Computed values

According to PBE, NpB₆ (Pm3̄m) has a volume per atom of 9.8 A^3/atom.

At the r2SCAN level, UAsN (P4/nmm) (remark: the magnetic order is undecided) shows a net magnetic moment μ of 0.60 Bohr magnetons per atom.

At the r2SCAN+rVV10 level, PuSeI (Pmmn) shows a volume per atom of 37.0 A^3/atom.

According to r2SCAN+U, VCuF₈ (P1̄) has a maximum on-site magnetic moment of 1.17 μ_B and a saturation magnetic polarisation J_s of 0.00 T.

According to r2SCAN, SnLaLiP₂ (P2₁/c) has a net magnetic moment μ of 0.00 Bohr magnetons per atom.

At the PBE+U linear response, mean field level, PdCoK₂F₆ (P4/m) (transition: Néel) shows a T_N^MFA (linear response) of 526 K.

At the r2SCAN+rVV10 level, SnLiCl₃ (P6₃) shows a volume per atom of 24.4 A^3/atom.

At the r2SCAN level, Hf₂UN₂ (R3̄m) (no spin) shows a density of 13.90 g/cm^3, a cohesive energy per atom of 6.92 eV per atom and a DOS(E_F) of 1.201 per eV per atom.

According to PBE, Ir₇V₉ (I4/mmm) has a G of 79.9 GPa and a Young's modulus of 217 GPa.

According to PBE, SiC (R3̄m) has a ΔH_f of 0.13 eV per atom. When SiC (β, F-43m) is measured, the formation enthalpy is -65 kJ/mol (298.15 K).

According to PBE, HfTa2Rh4Al (P4/mmm) has a net magnetic moment μ of 0.00 Bohr magnetons per atom.

According to r2SCAN, WKSbO₆ (Ima2) has a density of 5.35 g/cm^3, an E_hull (compound itself excluded from the hull) of -27 meV per atom and a cohesive energy per atom of 5.23 eV per atom. When WKSbO6 (pyrochlore-related, Fd-3m) is measured, the density is 5.4886 g/cm³ (powder, calculated from X-ray cell).

According to HSE06, GaCuSiSe₄ (I4̄) has a calculated minimum direct band gap of 2.69 eV.

According to r2SCAN+U, V₃Li₅O₈ (C2/m) has a density of 3.83 g/cm^3 and an E_hull (compound itself excluded from the hull) of 37 meV per atom.

According to r2SCAN+U fit to orders, mean field, Co₂PO₄F (I4₁/amd) (transition: Néel) has a Néel temperature in the mean-field approximation from a fit to the energies of magnetic configurations of 59 K.

According to PBEsol, quasi-harmonic to first order, hexagonal elpasolite AlNaCs₂F₆ has a mean linear thermal expansivity at room temperature calculated with the PBEsol functional of 32.6 ppm/°C and a mode-averaged Grüneisen parameter at room temperature calculated with the PBEsol functional of 1.61.